Compound, Space group, System, Theory, Average nearest-neighbor outward relaxation at the defect site [Å], Maximum change in position of a host atom [Å]
C2NbTi3, Imm2, "neutral Ti vacancy (VTi) (site 3 of 3), simulation box of 24 atoms", DFT (r2SCAN), 0.056, 0.084
O9Pb3Ti2Zr, Pmm2, "neutral Ti vacancy (VTi), simulation box of 30 atoms", DFT (PBE), 0.341, 1.124
In2GaAlP4, R3m, "neutral P-on-Ga antisite, 32-atom cell", DFT (PBE), -0.022, 0.167
FeNi6Pt, P4/mmm, "neutral Ni vacancy (VNi) (next to 8 Ni and 4 Pt), simulation box of 32 atoms", DFT (PBEsol), -0.021, 0.072
1T-NiTe2, P-3m1, "neutral Te-on-Ni antisite, 27-atom cell", DFT (PBEsol), 0.280, 0.281
MgCu2ZrC2, P4/mmm, "neutral Mg-on-Zr antisite, 24-atom cell", DFT (PBE), 0.064, 0.064
RhCo, P-6m2, "neutral Co vacancy, 36-atom cell", DFT (PBE), 0.002, 0.043
Sn3Si5, P-43m, "neutral Sn-on-Si antisite (next to 1 Si and 3 Sn), 32-atom cell", DFT (r2SCAN), 0.162, 0.171
Pb4Se3Te, R-3m, "neutral Se vacancy (VSe) (site 2 of 2), simulation box of 32 atoms", DFT (PBEsol), -0.064, 0.137
AlInPt, F-43m, "neutral Al-on-Pt antisite defect (AlPt), simulation box of 24 atoms", DFT (PBEsol), 0.076, 0.150
Li2NbO6Ta, R3, "neutral Nb vacancy (VNb), simulation box of 40 atoms", DFT (PBEsol), 0.276, 0.667
CGe3Si6, Cm, "neutral Si vacancy (VSi) (site 5 of 6), simulation box of 30 atoms", DFT (PBEsol), -0.336, 0.556
HfTiO4, P21, "neutral O vacancy (site 1 of 4), 24-atom cell", DFT (PBEsol), 0.029, 0.140
N5Ti4Zr, I4/m, "neutral N vacancy (VN) (next to 5 Ti and 1 Zr), simulation box of 30 atoms", DFT (PBEsol), 0.090, 0.113
Mo3Se8W, P-6m2, "neutral Mo-on-Se antisite defect (MoSe) (site 1 of 4), simulation box of 36 atoms", rev-vdW-DF2, -0.151, 0.151
Al4GaN5, R3m, "neutral Al vacancy (VAl) (site 2 of 4), simulation box of 40 atoms", DFT (PBEsol), 0.238, 0.256
ZrPtSi2, Pmma, "neutral Zr vacancy, 32-atom cell", DFT-LDA, -0.210, 0.537
In2PSb, P-4m2, "neutral In-on-Sb antisite defect (InSb), simulation box of 32 atoms", DFT (PBEsol), -0.016, 0.197
Cd3S2Se, Cm, "neutral Cd vacancy (VCd) (site 5 of 6), simulation box of 36 atoms", DFT (PBEsol), -0.143, 0.293
S2SeSn2Te, P3m1, "neutral Sn-on-Te antisite defect (SnTe) (site 2 of 2), simulation box of 36 atoms", PBE+D3(BJ), 0.044, 0.318
Al2InO6Sc, R3, "neutral In-on-Al antisite defect (InAl) (site 1 of 2), simulation box of 40 atoms", DFT (r2SCAN), 0.176, 0.238
NbW3Se8, P-6m2, "neutral W-on-Se antisite (site 2 of 4), 36-atom cell", r²SCAN+rVV10, -0.195, 0.201
Pt3SSe7Ta, P3m1, "neutral Pt vacancy (VPt) (site 3 of 3), simulation box of 36 atoms", PBE+D3(BJ), -0.008, 0.139
GeO4Si, Pnc2, "neutral Si-on-Ge antisite defect (SiGe), simulation box of 24 atoms", DFT (r2SCAN), -0.067, 0.081